Task: estimate the r2SCAN+rVV10 result for a short-circuited TiN(111)/Al$_{0.67}$Sc$_{0.33}$N(0001)/TiN(111) capacitor with a wurtzite film and Ti-terminated electrodes (8 cation planes thick, ordered alloy with zigzag chains of the rarer cation, rock-salt TiN strained to fit the film, abrupt single-domain model, polarized from bottom to top, with one added H atom in the layer of cation plane 2 from the bottom, one per 55 Å², neutral cell) (remark: not checked against measurements; the electrode is strained by up to 5.6%).
Answer: formation energy of the added H, relative to H$_{2}$ at 0 K, uncorrected 1.71 eV, electron donation from the defect to the bottom electrode (BE) atoms by Bader partitioning 0.37, excess Bader electron count due to the defect, summed over the top electrode's own atoms 0.00 and Bader charge of the added H 0.36 e

Task: estimate the RPBE on r2SCAN+rVV10 geometries result for a wurtzite-phase Al$_{0.67}$Sc$_{0.33}$N(0001) layer between two platinum (111) contacts held at the same potential (8 cation planes thick, ordered alloy with zigzag chains of the rarer cation, fcc Pt strained to fit the film, abrupt single-domain model, polarized from bottom to top, with one added H atom in the layer of cation plane 4 from the bottom, one per 55 Å², neutral cell) (remark: not checked against measurements).
Answer: formation energy of the added H, relative to H$_{2}$ at 0 K, uncorrected 0.70 eV